When the electron-induced loss of a singly charged chlorine cation from gas-phase HfCl(OH)2 leaving neutral Hf(OH)2 and 2 free electrons is calculated with ωB97M-V//ωB97X-D3(BJ) (remark: not checked against measurements), the thermochemical threshold energy at 0 K is 18.02 eV.
When the gas-phase dissociative electron attachment e⁻ + ReOF2 → ReOF⁻ + F is calculated with ωB97M-V//ωB97X-D3(BJ) (remark: not checked against measurements), the thermochemical threshold energy at 0 K is 3.22 eV.
When the electron-induced loss of a singly charged chlorine cation from gas-phase TiH2Cl2 leaving neutral TiH2Cl and 2 free electrons is calculated with ωB97M-V//ωB97X-D3(BJ) (remark: not checked against measurements), the thermochemical threshold energy at 0 K is 17.20 eV.
We ran PBE0-D3(BJ)//ωB97X-D3(BJ) on the gas-phase dissociative ionization e⁻ + HfCpH2 → HfH2⁺ + Cp + 2 e⁻ (remark: not checked against measurements) and found that its thermochemical threshold energy at 0 K is 11.78 eV.
We ran CCSD(T)//ωB97X-D3(BJ) on the gas-phase dissociative ionization e⁻ + SiH3CH2SiH2Me → SiH3CHSiH2CH3⁺ (rearranged) + H + 2 e⁻ (parent molecule: 1,3-disilabutane) (remark: not checked against measurements) and found that its thermochemical threshold energy at 0 K is 10.23 eV.
When the gas-phase dissociative electron attachment e⁻ + SnHBr → SnH + Br⁻ is calculated with PBE0-D3(BJ)//ωB97X-D3(BJ) (remark: not checked against measurements), the thermochemical threshold energy at 0 K is 0.08 eV.
When Br-atom loss on electron ionization of gaseous HfBr2 (products: HfBr⁺ + Br + 2 e⁻) is calculated with B2GP-PLYP-D3(BJ)//ωB97X-D3(BJ) (remark: not checked against measurements), the thermochemical threshold energy at 0 K is 11.53 eV.
When the gas-phase dissociative ionization e⁻ + Ta(OEt)4 → Ta(OEt)3⁺ + OEt + 2 e⁻ is calculated with B2GP-PLYP-D3(BJ)//ωB97X-D3(BJ) (remark: not checked against measurements; a structure keeps a stray imaginary mode), the thermochemical threshold energy at 0 K is 9.32 eV.
When the gas-phase dissociative electron attachment e⁻ + RuMeCl3 → RuCl3⁻ + CH3 is calculated with r2SCAN-D4//ωB97X-D3(BJ) (remark: not checked against measurements; a ground state's spin is unsure), the thermochemical threshold energy at 0 K is -1.45 eV.
When the gas-phase ion-pair formation e⁻ + Hf(NEt2)4 → Hf(NEt2)3⁺ (rearranged) + NEt2⁻ + e⁻ is calculated with r2SCAN-D4//ωB97X-D3(BJ) (remark: not checked against measurements), the thermochemical threshold energy at 0 K is 7.80 eV.
We ran PBE0-D3(BJ)//ωB97X-D3(BJ) on the gas-phase dissociative electron attachment e⁻ + BMe(NH2)2 → BMe(NH2) + NH2⁻ (remark: not checked against measurements) and found that its thermochemical threshold energy at 0 K is 4.76 eV.
We ran CCSD(T)//ωB97X-D3(BJ) on the gas-phase dissociative electron attachment e⁻ + InH(OEt) → InH + OEt⁻ (remark: not checked against measurements) and found that its thermochemical threshold energy at 0 K is 0.18 eV.
We ran CCSD(T)//ωB97X-D3(BJ) on ion-pair production in the gas phase (e + SiHFBr2 → SiHFBr⁺ + Br⁻ + e) (remark: not checked against measurements) and found that its thermochemical threshold energy at 0 K is 8.68 eV.
We ran ωB97M-V//ωB97X-D3(BJ) on the gas-phase dissociative electron attachment e⁻ + GeMe3(CF3) → GeMe2(CF3)⁻ + CH3 (remark: not checked against measurements) and found that its thermochemical threshold energy at 0 K is 1.40 eV.
We ran ωB97M-V//ωB97X-D3(BJ) on the gas-phase dissociative ionization e⁻ + SiEtF3 → SiF3⁺ + C2H5 + 2 e⁻ (remark: not checked against measurements) and found that its thermochemical threshold energy at 0 K is 13.24 eV.
We ran ωB97M-V//ωB97X-D3(BJ) on the gas-phase dissociative ionization e⁻ + Mo(O)EtCl → MoEtCl + O⁺ + 2 e⁻ (remark: not checked against measurements; a ground state's spin is unsure) and found that its thermochemical threshold energy at 0 K is 20.04 eV.
We ran r2SCAN-D4//ωB97X-D3(BJ) on the gas-phase dissociative ionization e⁻ + Sn(SiCl3)Cl3 → SnCl3 + SiCl3⁺ + 2 e⁻ (remark: not checked against measurements) and found that its thermochemical threshold energy at 0 K is 10.32 eV.
We ran ωB97M-V//ωB97X-D3(BJ) on ion-pair production in the gas phase (e + ZnF2 → ZnF⁺ + F⁻ + e) (remark: not checked against measurements) and found that its thermochemical threshold energy at 0 K is 11.17 eV.
When the electron-induced loss of a singly charged hydrogen cation from gas-phase AsH2(NH2) leaving neutral AsH(NH2) and 2 free electrons is calculated with ωB97M-V//ωB97X-D3(BJ) (remark: not checked against measurements), the thermochemical threshold energy at 0 K is 16.31 eV.
When the gas-phase dissociative ionization e⁻ + Rh(EtCp)(CO) → Rh(CO) + EtCp⁺ + 2 e⁻ is calculated with ωB97M-V//ωB97X-D3(BJ) (remark: not checked against measurements; a ground state's spin is unsure), the thermochemical threshold energy at 0 K is 10.79 eV.
When the gas-phase ion-pair formation e⁻ + PdI2 → PdI⁺ + I⁻ + e⁻ is calculated with CCSD(T)//ωB97X-D3(BJ) (remark: not checked against measurements; a ground state's spin is unsure), the thermochemical threshold energy at 0 K is 7.45 eV.
We ran PBE0-D3(BJ)//ωB97X-D3(BJ) on the gas-phase ion-pair formation e⁻ + RhCp(CO)(NCMe) → Rh(CO)(NCMe)⁺ + Cp⁻ + e⁻ (NCMe: acetonitrile) (remark: not checked against measurements; a ground state's spin is unsure) and found that its thermochemical threshold energy at 0 K is 7.86 eV.
We ran PBE0-D3(BJ)//ωB97X-D3(BJ) on the gas-phase dissociative ionization e⁻ + Hf(NH2)3(NMe2) → Hf(NH2)3⁺ + NMe2 + 2 e⁻ (remark: not checked against measurements) and found that its thermochemical threshold energy at 0 K is 9.66 eV.
When the gas-phase dissociative ionization e⁻ + TiCp → Ti⁺ + Cp + 2 e⁻ is calculated with PBE0-D3(BJ)//ωB97X-D3(BJ) (remark: not checked against measurements; a ground state's spin is unsure), the thermochemical threshold energy at 0 K is 10.20 eV.